Simulation summary

At the DFT-HSE06 level, a vacancy of Al in θ-Al2O3 in C2/m (charge -1, spin 1, on the Al site with 4 O at a mean 1.77 Å, about C2h symmetry, nucleus: Al with 6 O at 1.85 to 2.02 Å, 1.89 Å from the atom with the most spin, mean of 4 alike) (remark: the isotropic part lacks core polarization) shows an isotropic ²⁷Al hyperfine coupling a of -12.3 MHz and an axial ²⁷Al hyperfine coupling b (A∥ = a + 2b) of 0.63 MHz.